We ran BEEF-vdW on Rh3Ru2OsBa3P6 in #22 (remark: doubtful: it includes the strain energy of another functional's geometry) and found that its formation energy from the elements is -0.95 eV per atom.
We ran PET-OMat-S (machine-learned potential) on PbPd2Sc2 in #127 and found that its elastic stiffness c44 is 36.90 GPa, its highest phonon frequency at q = 0 for the cell used in the calculation is 224.6 1/cm, its Hill-averaged Poisson ratio is 0.325, its longitudinal wave speed cL in a polycrystal is 4.082 km/s, its S-wave velocity of the polycrystalline material is 2.078 km/s and its elastic Debye temperature θD is 255.6 K.
We ran PET-OMat-S (machine-learned potential) on InIr2Ti in #139 and found that its bulk modulus B0 is 206 GPa.
When the (111) δ-titanium hydride surface (10.1 Å thin film) is calculated with GGA-PBEsol (remark: doubtful: the average over energy may be far from the value at the Fermi level itself, and can even change the other way), the density of states within about 0.2 eV of the Fermi energy is 0.727 states/eV per atom.
When the point defect Va_{Fe}⁰ in barium iron niobate (Ba2FeNbO6) in #123 (calculated in a cell of 40 atoms) is calculated with r²SCAN (remark: not the ground state), the average outward displacement of the defect's nearest neighbors is 0.236 Å and the maximum host-atom displacement Δr_max is 0.263 Å.
We ran HSE06 on the point defect Y_{Sb} (site 1 of 2) in GST124 (GeSb2Te4) in #160 (1-in-8 replacement) and found that its theoretical largest Eg near the Fermi energy is 0.501 eV and its theoretical energy gap between occupied and unoccupied states is 0.501 eV.
When the point defect Ti_{i}⁰ in Pt5TiP in #123 (28-atom simulation cell, with respect to the elemental phases) is calculated with optB88-vdW (remark: doubtful: it includes the strain energy of another functional's geometry), the energy of formation is 2.37 eV.
We ran SOGGA on the point defect Hg_{In} (site 3 of 5) in Ga2In5P3Sb4 in #8 (1-in-15 replacement) and found that its substitutional energy is 0.37 eV.
We ran HSE03 on the (100) surface of Ag4Al3 in Immm (4.6 Å film) (remark: doubtful) and found that its density of states within about 0.2 eV of the Fermi energy is 0.403 states/eV per atom.
We ran HSE06 on SnCdPbS3 in #156 and found that its a is 4.072 Å and its lattice parameter c is 9.928 Å.
When the (10-11) Mo5Ta2 surface in #166 (7.6 Å thin film) is calculated with r2SCAN+SOC, the density of states within about 0.2 eV of the Fermi energy is 0.847 states/eV per atom.
We ran MACE-MPA-0 (machine-learned potential) on Ru6Hf2C in #225 and found that its GH is 90.10 GPa, its E_Hill is 240.7 GPa, its elastic stiffness c11 is 318.7 GPa, its elastic stiffness c12 is 207.7 GPa, its elastic stiffness c44 is 124.7 GPa and its Hill-averaged Poisson ratio is 0.336.